Simulation summary

HSE predicts that near-interface W_Ga plus H in an a-Al2O3/a-InGa3Zn2O8 stack (6.4 Å into the amorphous InGa3Zn2O8 from interface 1) (remark: one site in one model; shallow levels aren't counted; includes a wider rearrangement of the stack) has an equilibrium trap charge state with E_F at E_v of a-InGa3Zn2O8 of 4 e and a q at E_F = E_CBM of amorphous InGa3Zn2O8 of 3 e.